DFT results

unimolecular decomposition of NiHI(g) to NiI(g) and H(g) by ωB97M-V//ωB97X-D3(BJ) (remark: not checked against measurements) → D_0 2.12 eV
the gas-phase dissociation GeO(OH) → GeO + OH by PBE0-D3(BJ)//ωB97X-D3(BJ) (remark: not checked against measurements) → D_0 1.75 eV
gas-phase dissociation YCl2(NEtMe) → YCl2 + NEtMe by ωB97M-V//ωB97X-D3(BJ) (remark: not checked against measurements) → D_0 3.80 eV
the gas-phase dissociation CdO → Cd + O by r2SCAN-D4//ωB97X-D3(BJ) (remark: not checked against measurements; the neutral has a lower form) → D_0 1.09 eV
unimolecular decomposition of PH(SiH3)(g) to P(SiH3)(g) and H(g) by CCSD(T)//ωB97X-D3(BJ) (remark: not checked against measurements) → D_0 3.22 eV
gas-phase dissociation InH2(NEtMe) → InH(NEtMe) + H by PBE0-D3(BJ)//ωB97X-D3(BJ) (remark: not checked against measurements) → D_0 2.90 eV
gas-phase dissociation InMe2(OAc) → InMe(OAc) + CH3 by ωB97M-V//ωB97X-D3(BJ) (remark: not checked against measurements) → D_0 2.82 eV
gas-phase SnF4(CO) fragmentation yielding SnF4 and CO by PBE0-D3(BJ)//ωB97X-D3(BJ) (remark: not checked against measurements) → D_0 0.26 eV
gas-phase dissociation Zn(OiPr) → Zn + OiPr by ωB97M-V//ωB97X-D3(BJ) (remark: not checked against measurements) → D_0 1.19 eV
unimolecular decomposition of MoO2(OH)(g) to MoO(OH)(g) and O(g) by ωB97M-V//ωB97X-D3(BJ) (remark: not checked against measurements) → D_0 6.15 eV
the gas-phase dissociation Sb2 → Sb + Sb, parent molecule: diantimony by r2SCAN-D4//ωB97X-D3(BJ) (remark: not checked against measurements) → D_0 2.74 eV
gas-phase dissociation ZnH(OMe) → ZnH + OCH3 by r2SCAN-D4//ωB97X-D3(BJ) (remark: not checked against measurements) → D_0 3.49 eV
the gas-phase dissociation Cu(O2CH) → Cu + O2CH by r2SCAN-D4//ωB97X-D3(BJ) (remark: not checked against measurements) → D_0 3.32 eV
reaction SeBr(g) → Se(g) + Br(g) by PBE0-D3(BJ)//ωB97X-D3(BJ) (remark: not checked against measurements) → D_0 2.45 eV
gas-phase dissociation Zr(NMe2)2 → Zr(NMe2) + NMe2 by B2GP-PLYP-D3(BJ)//ωB97X-D3(BJ) (remark: not checked against measurements; a ground state's spin is unsure) → D_0 3.86 eV
the gas-phase dissociation Ga(OMe) → Ga + OCH3 by B2GP-PLYP-D3(BJ)//ωB97X-D3(BJ) (remark: not checked against measurements) → D_0 4.15 eV
gas-phase dissociation MoCp(CO)2 → MoCp(CO) + CO by PBE0-D3(BJ)//ωB97X-D3(BJ) (remark: not checked against measurements; a ground state's spin is unsure) → D_0 2.21 eV
gas-phase dissociation TiMeF3 → TiMeF2 + F by r2SCAN-D4//ωB97X-D3(BJ) (remark: not checked against measurements) → D_0 6.29 eV
the gas-phase dissociation TiHF → TiH + F by B2GP-PLYP-D3(BJ)//ωB97X-D3(BJ) (remark: not checked against measurements) → D_0 6.36 eV
the gas-phase dissociation LaH(OMe)2 → LaH(OMe) + OCH3 by B2GP-PLYP-D3(BJ)//ωB97X-D3(BJ) (remark: not checked against measurements) → D_0 4.79 eV
unimolecular decomposition of SiH2(PH3)(g) to SiH(PH3)(g) and H(g) by CCSD(T)//ωB97X-D3(BJ) (remark: not checked against measurements) → D_0 3.20 eV
the gas-phase dissociation NiO2 → NiO + O by r2SCAN-D4//ωB97X-D3(BJ) (remark: not checked against measurements; a ground state's spin is unsure) → D_0 3.19 eV
the gas-phase dissociation HfF4(C2H4) → HfF4 + C2H4 by ωB97M-V//ωB97X-D3(BJ) (remark: not checked against measurements) → D_0 0.36 eV
gas-phase dissociation BH3(SMe2) → BH3 + Me2S by PBE0-D3(BJ)//ωB97X-D3(BJ) (remark: not checked against measurements) → D_0 1.24 eV
gas-phase dissociation SiMe2(OiPr) → SiMe2 + OiPr by CCSD(T)//ωB97X-D3(BJ) (remark: not checked against measurements) → D_0 3.87 eV
gas-phase dissociation Ta(iPr)F4 → TaF4 + iPr by B2GP-PLYP-D3(BJ)//ωB97X-D3(BJ) (remark: not checked against measurements) → D_0 2.78 eV
gas-phase dissociation MoCp(CO) → Mo(CO) + Cp by CCSD(T)//ωB97X-D3(BJ) (remark: not checked against measurements; some of this molecule's thresholds have a large triples correction; a ground state's spin is unsure) → D_0 4.33 eV
the gas-phase dissociation Mo(CO)2(CNMe) → Mo(CO)2 + CNMe, CNMe: methyl isocyanide by ωB97M-V//ωB97X-D3(BJ) (remark: not checked against measurements; a ground state's spin is unsure) → D_0 2.30 eV
gas-phase dissociation Sb(OEt)2 → Sb(OEt) + OEt by r2SCAN-D4//ωB97X-D3(BJ) (remark: not checked against measurements; a structure keeps a stray imaginary mode) → D_0 2.68 eV
gas-phase dissociation Si(vinyl)4 → Si(vinyl)3 + C2H3 by ωB97M-V//ωB97X-D3(BJ) (remark: not checked against measurements) → D_0 4.16 eV
the gas-phase dissociation TaCl4(OMe) → TaCl3(OMe) + Cl by B2GP-PLYP-D3(BJ)//ωB97X-D3(BJ) (remark: not checked against measurements) → D_0 4.02 eV
the gas-phase dissociation AlH2(OSiH3) → AlH(OSiH3) + H by B2GP-PLYP-D3(BJ)//ωB97X-D3(BJ) (remark: not checked against measurements) → D_0 3.50 eV